| Compound | Case | Functional | Remark | Result |
|---|---|---|---|---|
| pristine C54 TiSi2(001) | surface Ti atom (bonded to H and 7 Si, and to C of the adsorbate; level with the adsorbate-free surface's top heavy atom) beside intact adsorbed SiH3(NiPr2), 0.64 nm⁻² coverage | PBEsol ΔSCF on r²SCAN+rVV10 geometries | its lab check passed, but had no case like this; the thin slab distorts; the surface is metastable, as it has a lower form; a bond of the surface opens | ΔEB(Ti 2p3/2) relative to the substrate line 0.50 eV |
| clean TiN(100) surface | surface Ti atom (bonded to 5 N, and to C of the adsorbate; 0.1 Å above the adsorbate-free surface's top heavy atom; one of 2 alike) beside intact adsorbed C2H2, 0.86 nm⁻² coverage | PBEsol ΔSCF on r²SCAN+rVV10 geometries | its lab check passed, but had no case like this | ΔEB(Ti 2p3/2) relative to the substrate line 0.15 eV |
| hydroxylated anatase TiO2(001), with 4.7 terminal OH per nm² | surface Ti atom (bonded to 5 O, and to N of the adsorbate; 1.5 Å below the adsorbate-free surface's top heavy atom; one of 2 alike) beside the adsorbed product of the step O-H* + Zr(NMe2)4 → O-Zr(NMe2)3* + HNMe2, coverage 0.78 per nm² | r²SCAN ΔSCF on r²SCAN+rVV10 geometries | its lab check passed, but had no case like this; the real surface's full reconstruction is left out; the product may have lower forms; less sure, as electrons probably drifted into a level that the hole pulls down; less sure for a transition metal in a compound | ΔEB(Ti 2p3/2) relative to the substrate line -0.38 eV; core-hole screening contribution to the Ti 2p3/2 BE shift relative to the substrate signal -0.09 eV |